DFT results

formula; symmetry; system; method; formation energy [eV/atom]; experiment
spinel CuRh2Se4; -; -; r2SCAN; -0.48; -
MgHg4Zn3S8; P-4, No. 81; -; r2SCAN+rVV10; -0.66; -
MgSnN2; R-3m; -; r2SCAN; -0.43; -
IrMoO5; P21/c; -; r2SCAN+rVV10; -1.54; -
Zn4SbSe2Br; I-42m; -; r2SCAN; -0.60; -
HfFe4Si2; P42/mnm; no spin; r2SCAN; -0.15; -
Mg3VN2Se2; P2_1/c, No. 14; -; r2SCAN+rVV10; -1.24; -
Ge2WSe7; I4/mcm; -; r2SCAN+rVV10; -0.05; -
caesium cyanide (CsCN); R3m, No. 160; -; SCAN; -0.38; CsCN (Pm-3m): formation enthalpy = -27 kcal/mol, or -0.39 eV/atom (298 K)
AuCrSnTe5; P2_1/m, No. 11; -; r2SCAN+rVV10; -0.22; -
Fe4GeSi3; R3, No. 146; -; r2SCAN; -0.16; -
SrHfSnS5; P21; -; r2SCAN; -1.45; -